Simulation summary

formula; system; theory; remark; result
ZrO2 (amorphous); reaction Zr-O + H2S → Zr-SH + H-O of one molecule with one Zr-O bond, at the saddle point, site: 1.96 Å Zr–O bond selected for low product energy, Zr coordinated by 6 O, leaving O by 2 Zr, angle to the bond 146°; r2SCAN+rVV10; "a learned potential made the glass; other bonds change too"; "net Bader charge of the zirconium atom under attack 2.60 e; partial charge (Bader) on the leaving O -1.32 e; net Bader charge on the reacting molecule's S -0.42 e; transferred-H Bader charge 0.26 e"
Zr2Al2O7 (amorphous); reaction Zr-O + HCl → Zr-Cl + H-O of one molecule with one Zr-O bond, representative site with a 2.18 Å Zr–O bond, target Zr bound to 7 O, leaving O bound to 1 Al and 3 Zr inclined at 99°, 99° and 131° to the bond, post-reaction; r2SCAN+rVV10; "a learned potential made the glass; other bonds change too; the molecule falls apart with no barrier; the attacked bond doesn't fully break"; "net Bader charge of the zirconium atom under attack 2.63 e; partial charge (Bader) on the leaving O -1.40 e; net Bader charge on the reacting molecule's Cl -0.70 e; transferred-H Bader charge 0.62 e"